DFT results

calcium zinc gallium silicide (Ca2Zn4Ga3Si) (space group #115) was studied in r2SCAN, where its plasma energy ħω_p equals 5.44 eV, its RMS Fermi velocity equals 8.00 ×10⁵ m/s, its interconnect figure of merit ρλ equals 14.0 ×10⁻¹⁶ Ω m², its lowest plasma frequency ω_p equals 4.14 eV, its Drude plasma energy (maximum over directions) equals 5.98 eV and its ρ × λ (best axis) equals 12.0 ×10⁻¹⁶ Ω m².

CaPd5Si2 (space group Immm) was studied in r2SCAN, where its plasma energy ħω_p equals 4.37 eV, its RMS Fermi velocity equals 5.79 ×10⁵ m/s, its interconnect figure of merit ρλ equals 15.9 ×10⁻¹⁶ Ω m², its lowest plasma frequency ω_p equals 3.29 eV, its Drude plasma energy (maximum over directions) equals 5.95 eV and its ρ × λ (best axis) equals 9.05 ×10⁻¹⁶ Ω m².